- rhombohedral La₂Fe₃Co (space group R3̄m, rhombohedral): r²SCAN dip position in the reflection spectrum 450 nm, reflectivity at the bottom of the spectral dip 53 %
- tetragonal Rh₂CuGa (space group P4/mmm, tetragonal): r²SCAN DOS at the Fermi level 1.08 per eV per atom
- orthorhombic SrGa₂Al (space group Pnma, orthorhombic): r²SCAN calculated band gap E_g 0.00 eV
- rhombohedral Na₄TlRh₃O₈ (space group R3̄m, rhombohedral): r²SCAN mean Bader basin volume V_Bader of Na 7.7 Å^3, mean Bader basin volume V_Bader of Tl 15.4 Å^3, mean Bader basin volume V_Bader of Rh 12.6 Å^3, mean Bader basin volume V_Bader of O 12.3 Å^3
- tetragonal UScTc₂ (space group P4/mmm, tetragonal): r²SCAN number of electrons in occupied 4d states per Tc atom 6.1, occupied Tc 4d band center relative to the Fermi level -2.25 eV
- Cu2Au4Ga (space group I4/mmm): r²SCAN mean Bader basin volume V_Bader of Cu 11.3 Å^3, mean Bader basin volume V_Bader of Au 20.4 Å^3, mean Bader basin volume V_Bader of Ga 11.3 Å^3
- Sc3Ru3BP2 (space group P-62m): r²SCAN ΔE_f -1.15 eV atom⁻¹
- orthorhombic Cs₂LiSrCl₅ (space group Cmc2₁, orthorhombic): r²SCAN+rVV10 m_e* along a 0.43 mₑ, effective mass of electrons along the crystallographic c axis 0.55 mₑ, electron effective mass along [010] 0.66 mₑ
- tetragonal Sc₄Ni₅Al (space group P4/mmm, tetragonal): r²SCAN volume 14.8 Å³ per atom
- tetragonal CsOsF₈ (space group P4/nmm, tetragonal): r²SCAN formation energy relative to the convex hull 0.0 meV per atom, cohesion energy 3.69 eV atom⁻¹, volumetric mass density 5.01 g/cc, E_form (SOC) -2.102 eV atom⁻¹
- hexagonal Nb₃GeC₂ (space group P6₃/mmc, hexagonal): r²SCAN volume 13.3 Å³ per atom
- monoclinic La₂CuFeO₆ (space group C2/m, monoclinic): r²SCAN+U magnetization M 0.30 μB per atom
- SrCuO2(O2) (space group P-1): r²SCAN 44 component of the elastic stiffness tensor in Voigt notation 25.4 GPa, 55 component of the elastic stiffness tensor in Voigt notation 35.7 GPa, 66 component of the elastic stiffness tensor in Voigt notation 38.1 GPa, 14 component of the elastic stiffness tensor in Voigt notation 3.5 GPa, 15 component of the elastic stiffness tensor in Voigt notation 1.8 GPa, 16 component of the elastic stiffness tensor in Voigt notation 10.7 GPa
- C14H22O2 (space group P21): r²SCAN+rVV10 nearest-neighbour H–O distance 0.97 Å, nearest-neighbour C–H distance 1.09 Å, nearest-neighbour C–O distance 1.22 Å, first-neighbor distance r(C–C) 1.50 Å
- trigonal TlCuSnCl₆ (space group P3̄1c, trigonal): r²SCAN+rVV10 nearest-neighbour Sn–Cl distance 2.46 Å, nearest-neighbour Cu–Cl distance 2.51 Å, nearest-neighbour Tl–Cl distance 3.14 Å
- tetragonal Ti₂Cr (space group I4/mmm, tetragonal): r²SCAN Ti 3d projected DOS at the Fermi level (states/eV per Ti atom) 0.52, Cr 3d projected DOS at the Fermi level (states/eV per Cr atom) 0.23
- hexagonal Y₃Mg₃CuZn₂ (space group P6̄2m, hexagonal): r²SCAN copper electric field gradient (V_zz) 0.46 ×10²¹ V/m², EFG asymmetry parameter η at the Cu site 0.00, absolute value of the nuclear quadrupole coupling constant of copper 2.44 MHz, highest pure quadrupole resonance frequency of copper 1.22 MHz, zinc electric field gradient (V_zz) 0.82 ×10²¹ V/m², EFG asymmetry parameter η at the Zn site 0.00
- monoclinic Ag₄Au₃ (space group C2/m, monoclinic): r²SCAN calculated band-gap energy (incl. SOC) 0.00 eV
- monoclinic NaOH·4H₂O (space group C2, monoclinic): r²SCAN+rVV10 hole effective mass along the b axis 3.8 mₑ, hole effective mass at 19° from the normal to the ab plane 28 mₑ
- hexagonal La₃WO₆(BO₃) (space group P6₃, hexagonal): r²SCAN shifted to the HSE06 gap energy at which direct absorption first reaches 1 per micrometre 5.01 eV, calculated absorption onset relative to the band gap 0.15 eV, energy at which direct absorption first reaches 10 per micrometre 5.18 eV, direct absorption coefficient at 589 nm 0.00 per μm, ideal solar conversion efficiency of a 0.5 micron thick PV cell without phonon-assisted absorption 0.0 %
- Sb2O(SO4)2 (space group P41212): HSE06 calculated band gap E_g 5.66 eV
- hexagonal Ni₆Ge₂Sb (space group P6̄2m, hexagonal): r²SCAN modulus of rigidity 56.1 GPa, Young's modulus 151 GPa, Poisson's ratio ν 0.35, volumetric mass density 9.08 g/cc, B 160 GPa, universal anisotropy factor A_U 0.53
- monoclinic Y₆Sb₂PTe₃ (space group C2/m, monoclinic): r²SCAN+rVV10 number of electrons in occupied 4d states per Y atom 2.1, number of electrons in occupied 5s states per Sb atom 1.5, occupied Sb 5s band center relative to the Fermi level -9.89 eV, number of electrons in occupied 5p states per Sb atom 3.9, occupied Sb 5p band center relative to the Fermi level -2.95 eV, number of electrons in occupied 3p states per P atom 3.9
- tetragonal Ca₂Pt₄CuSb₃ (space group P4̄m2, tetragonal): r²SCAN DOS at the Fermi level 0.39 per eV per atom